When the Ag-Al-Ga compound Ag12Al5Ga (P-62m) is calculated with PBEsol, the mean atomic volume is 16.1 Å^3/atom.
We ran r2SCAN on a neutral interstitial hydrogen atom (H_i) in ordered Hf0.2Zr0.2Ti0.6N (R3m) (40-atom supercell, referenced to the pure elements) and found that its formation energy is 1.66 eV.
When substitutional hafnium on the copper site (Hf_Cu) (site 1 of 2) in Cu3PS4 (copper thiophosphate) (Pmn2_1) (site fraction 1/12) is calculated with PBEsol (remark: doubtful), the net spin magnetic moment per cell is 0.000 Bohr magnetons and the max. atomic spin moment ms is 0.000 Bohr magnetons.
We ran MACE-MPA-0 (machine-learned potential) on BaO (barium oxide) (P4_2/mnm) and found that its mean atomic volume is 28.5 Å^3/atom.
When the (110) face of Nb-W-Mo compound NbW3Mo2 (Imma) (8.1 Å thin film) is calculated with r²SCAN+SOC, the calculated band gap Eg is 0.00 eV.
We ran WC on substitutional manganese on the vanadium site (Mn_V) in paramontroseite vanadium dioxide (site fraction 1/8) and found that its DOS within ~0.4 eV of EF is 0.477 states/eV per atom, its spin polarization ratio near the Fermi energy is 79.77 %, its net spin magnetic moment per cell is 10 Bohr magnetons and its max. atomic spin moment ms is 3.096 Bohr magnetons.
We ran PBEsol on NaGdSe2 (sodium gadolinium selenide) (R-3m) and found that its max. atomic spin moment ms is 6.936 Bohr magnetons.
We ran BEEF-vdW on the Ni-Au-In compound NiAu2In (I4/mmm) (remark: doubtful: it includes the strain energy of another functional's geometry) and found that its formation energy per atom is 0.00 eV/atom.
We ran CHGNet 0.3.0 (machine-learned potential) on the (110) surface of Zr3ZnN (Cmcm) (9.5 Å film) and found that its surface energy γ is 1.22 J/m².
When the (110) face of Hf-Zr-Mo-Zn compound HfZrMoZn (P4mm) (7.1 Å thin film) is calculated with HSE06 (remark: doubtful: it includes the strain energy of another functional's geometry), the surface energy γ is 2.06 J/m².
When S substituting for O in LaCuO3 (R-3c) (1 in 24) is calculated with r2SCAN, the lattice parameter along the a axis is 5.541 angstrom, the c-axis lattice parameter is 13.30 angstrom, the mean dopant-site bond length (CN = 2) is 2.130 angstrom and the lattice volume change on a per-atom basis is 3.183 %.
When a neutral vacancy on the platinum sublattice (V_Pt) in Pt-Zn compound PtZn3 (Pm-3m) (32-atom supercell, Zn-rich conditions) is calculated with optB86b-vdW (remark: doubtful: it includes the strain energy of another functional's geometry), the formation energy is 0.21 eV.
When the (100) face of CaRhNiSi2 (calcium rhodium nickel silicide) (I-4m2) (4.0 Å thin film) is calculated with MACE-MPA-0 (machine-learned potential), the surface energy γ is 1.28 J/m².
When the (010) face of Sr-Rh-Bi compound SrRh2Bi2 (P2_1/m) (9.5 Å thin film) is calculated with rev-vdW-DF2 (remark: doubtful: it includes the strain energy of another functional's geometry), the surface energy γ is 0.78 J/m².
When NaIO3 (sodium iodate) (Pnma) is calculated with LDA (remark: doubtful: it includes the strain energy of another functional's geometry), the formation energy per atom is -1.08 eV/atom. Experiment gives it a formation enthalpy of -117.28 kcal/mol (298 K).
When CaMg6VO8 (calcium magnesium vanadium oxide) (P4/mmm) is calculated with SCAN0, the calculated HOMO-LUMO gap is 3.715 eV and the max. atomic spin moment ms is 2.643 Bohr magnetons.
We ran LDA on Cd substituting for In (2-fold site) in In2SnBi2 (C2/m) (1 in 12) (remark: doubtful) and found that its DOS within ~0.4 eV of EF is 0.438 states/eV per atom.
We ran optPBE-vdW on Al6 Cu1 Li3 Ni2 Y6 (P-6) (remark: doubtful: it includes the strain energy of another functional's geometry) and found that its excess enthalpy over a mechanical mixture of P-62m Y3NiCu2Al3 and P-62m Y3NiLi2Al3 is 3.923 meV atom⁻¹.
We ran r2SCAN on substitutional carbon on the nitrogen site (C_N) in Al4 As2 N1 P1 (Pmm2) (site fraction 1/4) and found that its lattice parameter along the a axis is 3.668 angstrom, its cell parameter along the b axis is 7.587 angstrom, its c-axis lattice parameter is 5.341 angstrom, its mean dopant-site bond length (CN = 4) is 2.003 angstrom and its lattice volume change on a per-atom basis is 0.479 %.
When MnFeCo4Ni4 (Pmm2) is calculated with HISS (remark: doubtful: the cell isn't fully relaxed), the DOS within ~0.4 eV of EF is 0.289 states/eV per atom, the spin polarization ratio near the Fermi energy is -28.10 % and the max. atomic spin moment ms is 4.221 Bohr magnetons.
We ran LDA on the V-Mo compound VMo (Fd-3m) (remark: doubtful: it includes the strain energy of another functional's geometry) and found that its formation energy per atom is -0.09 eV/atom.
When the (100) surface of La3FeC3 (Cmcm) (8.6 Å film) is calculated with PBEsol, the DOS within ~0.2 eV of EF is 0.778 states/eV per atom, the spin polarization ratio near the Fermi energy is 2.68 % and the max. atomic spin moment ms is 0.907 Bohr magnetons.
We ran rVV10 on a 2D form of Se1 Sn1 Te1 Zn1 (P6_3mc) (2-layer stack) and found that its calculated minimum vertical band gap is 0.946 eV.
We ran r²SCAN+SOC on substitutional hafnium on the titanium site (Hf_Ti) in Ti-Co-Ni-Al compound TiCoNi2Al4 (P4/mmm) (site fraction 1/4) and found that its DOS within ~0.4 eV of EF is 0.523 states/eV per atom.